Task: estimate the HSE06 hybrid DFT result for a lattice vacancy in Si (μ_tot(q = +1) = 1 μB, μ_tot(q = 0) = 0 μB) (remark: the spin is unsure; may be wrong, to judge by measurements).
Answer: mass-weighted displacement ΔQ between the charge states (+1/0) 5.78 amu^½ Å and largest displacement of an atom between the charge states (+1/0) 0.44 Å

Q: What does HISS give for a silver atom occupying a silicon lattice site in 4H-SiC (Si(h) site, total magnetization 2 μ_B (q = +1) and 3 μ_B (q = 0))?
A: The mass-weighted displacement ΔQ between the charge states (+1/0) is 0.68 amu^½ Å and the largest displacement of an atom between the charge states (+1/0) is 0.05 Å.

Task: estimate the DD-r2SCAN result for carbon in an interstitial position in Al1 N1 (μ_tot(q = -1) = 1 μB, μ_tot(q = -2) = 0 μB, q = -2 in a metastable atomic configuration).
Answer: mass-weighted displacement ΔQ between the charge states (-1/-2) 2.21 amu^½ Å and largest displacement of an atom between the charge states (-1/-2) 0.29 Å

Task: estimate the r2SCAN meta-GGA result for a germanium atom occupying a nitrogen lattice site in Ga1 N1 (μ_tot(q = +4) = 1 μB, μ_tot(q = +3) = 2 μB, q = +4 in a metastable atomic configuration) (remark: it has rearranged away from the named sites; one charge is never the lowest (negative U); the same atoms are lower as another defect; the spin is unsure; one charge would lose its carrier to a band).
Answer: mass-weighted displacement ΔQ between the charge states (+4/+3) 6.91 amu^½ Å and largest displacement of an atom between the charge states (+4/+3) 0.69 Å

Q: What does DD-r2SCAN give for an antimony atom occupying a nitrogen lattice site in beta-Si3N4 (N site surrounded by 3 Si atoms averaging 1.74 Å away, m_tot(q = +4) = 0 μB, m_tot(q = +3) = 1 μB) (remark: it has rearranged away from the named sites; an unsure charge correction)?
A: The mass-weighted displacement ΔQ between the charge states (+4/+3) is 2.48 amu^½ Å and the largest displacement of an atom between the charge states (+4/+3) is 0.19 Å.

Q: What does HISS give for a lead atom occupying a hafnium lattice site in monoclinic HfO2 (No. 14) (μ_tot(q = -1) = 1 μB, μ_tot(q = -2) = 0 μB) (remark: one charge is never the lowest (negative U))?
A: The mass-weighted displacement ΔQ between the charge states (-1/-2) is 1.78 amu^½ Å and the largest displacement of an atom between the charge states (-1/-2) is 0.15 Å.

Q: What does r2SCAN meta-GGA give for an oxygen vacancy neighboring an aluminum atom occupying a gallium lattice site in Ga1 In1 O4 Zn1 (No. 10) (cation-ordered structure, O site coordinated by 1 Ga + 3 In (mean distance 2.15 Å), total magnetic moment 0 μB for q = +2 and 1 μB for q = +1) (remark: one charge is never the lowest (negative U); the pair isn't bound at some charges; one charge would lose its carrier to a band)?
A: The mass-weighted displacement ΔQ between the charge states (+2/+1) is 3.35 amu^½ Å and the largest displacement of an atom between the charge states (+2/+1) is 0.17 Å.

Task: estimate the HSE06 hybrid DFT result for a rhodium atom occupying an aluminum lattice site in sapphire (Al2O3) (μ_tot(q = -2) = 2 μB, μ_tot(q = -3) = 1 μB) (remark: one charge is never the lowest (negative U)).
Answer: mass-weighted displacement ΔQ between the charge states (-2/-3) 7.80 amu^½ Å and largest displacement of an atom between the charge states (-2/-3) 0.87 Å

Q: What does HSE06 hybrid DFT give for a rhenium atom occupying a silicon lattice site in α-quartz SiO2 (No. 154) (μ_tot(q = -1) = 4 μB, μ_tot(q = -2) = 3 μB, q = -1 in a metastable atomic configuration)?
A: The mass-weighted displacement ΔQ between the charge states (-1/-2) is 11.07 amu^½ Å and the largest displacement of an atom between the charge states (-1/-2) is 1.47 Å.

Q: What does HSE06 hybrid DFT give for an oxygen divacancy in beta-Ga2O3 (No. 12) (at O sites with 3 Ga neighbors (average 1.91 Å) and 4 Ga neighbors (average 2.01 Å), spin moment 1 μB in the +3 charge state and 0 μB in the +2 charge state, with the +2 charge state in a metastable structure) (remark: one charge is never the lowest (negative U); the pair isn't bound at some charges)?
A: The mass-weighted displacement ΔQ between the charge states (+3/+2) is 5.17 amu^½ Å and the largest displacement of an atom between the charge states (+3/+2) is 0.53 Å.

Task: estimate the HSE06 hybrid DFT result for iridium on a lattice site in Ge (μ_tot(q = 0) = 1 μB, μ_tot(q = -1) = 0 μB) (remark: the spin is unsure).
Answer: mass-weighted displacement ΔQ between the charge states (0/-1) 3.76 amu^½ Å and largest displacement of an atom between the charge states (0/-1) 0.15 Å

Q: What does r2SCAN meta-GGA give for hydrogen in an interstitial position neighboring an oxygen vacancy in bixbyite In2O3 (No. 206) (μ_tot(q = +3) = 0 μB, μ_tot(q = +2) = 1 μB) (remark: one charge is never the lowest (negative U); the pair isn't bound at some charges)?
A: The mass-weighted displacement ΔQ between the charge states (+3/+2) is 1.73 amu^½ Å and the largest displacement of an atom between the charge states (+3/+2) is 0.08 Å.

Q: What does HSE06 hybrid DFT give for an O vacancy near the interface of amorphous Al2O3 on amorphous InGaZn4O7 (3.7 Å into the amorphous InGaZn4O7 from interface 1, at a site bonded to 1 In + 3 Zn) (remark: one site in one model; the glass itself may hold the carrier; not converged with the cell's size; a lower structure may be missing; this method missed its lab check; includes rebonding)?
A: The mass-weighted displacement ΔQ between the charge states (+2/0) is 23.0 amu^½ Å.

Q: What does HSE06 hybrid DFT give for Ga on P's site in zinc-blende InP (F-43m) (net spin 2 μB at charge +2 and 3 μB at charge +1) (remark: one charge is never the lowest (negative U); the same atoms are lower as another defect; the spin is unsure)?
A: The mass-weighted displacement ΔQ between the charge states (+2/+1) is 5.47 amu^½ Å and the largest displacement of an atom between the charge states (+2/+1) is 0.43 Å.